{"compound": "the aqueous equilibrium [Mn(HO2)(H2O)5]²⁺ ⇌ [Mn(O2)(H2O)4]⁺ + H2O + H⁺", "system": "ligand, in any protonation state: peroxide", "method": "PBE0-D3(BJ)/SMD//B3LYP-D4 with 12 explicit outer waters", "remark": "the same calculation in ωB97M-V/SMD missed its lab check; the method's mean absolute error on like measurements is 2.2 log units; spin-contaminated", "pK_a at 25 °C": 1.0}
{"compound": "gas-phase reaction BH2(OtBu) → BH + tBuOH", "method": "CCSD(T)//PBE0-D3(BJ)", "remark": "not checked against measurements; the saddle lies below the separated products", "one-step enthalpic barrier at 298 K [kJ mol⁻¹]": 446.3}